First-principles data

When the Σ5 (430)/(100)[001] asymmetric tilt grain boundary in diamond-cubic Ge is calculated with DFT-HSE06 (remark: from thin grains and few k-points, so it can be tenths of an eV off), the calculated band gap is 1.03 eV, the E_HOMO − E_VBM,bulk is -0.14 eV and the E_LUL − E_CBM,bulk is 0.19 eV.
We ran r²SCAN+rVV10 on polar orthorhombic ZrO2 (space group Pca2_1) with 12.5% of the cations replaced by Al and 12.5% by Ta (unstressed, disorder represented by a single Zr24Al4Ta4O64 quasirandom cell) and found that its mean net Bader charge of Al is 2.60 e, its mean net Bader charge of Zr is 2.69 e, its mean net Bader charge of Ta is 3.03 e and its mean net Bader charge of O is -1.36 e.
We ran rev-vdW-DF2 on SiH2OH adsorbed on the Si-terminated (112) surface of tetragonal MoSi2 and found that its Bader charge on the adsorbate (net) is -0.43 e, its adsorption-induced work function change at a coverage of one adsorbate per 1.24 nm² is -0.42 eV and its highest unscaled harmonic adsorbate frequency ω_max is 3589 cm^-1.
We ran DFT-r2SCAN on a Sn substitutional on C (Sn_{C}) in 4H-SiC in P6_3mc (2b site, CN = 4 (Si), d_avg = 1.88 Å) (remark: may be far off, from a poor partition) and found that its Q_Bader(Sn), q = +1 is -1.07 e and its Q_Bader(Sn), q = 0 is -1.42 e.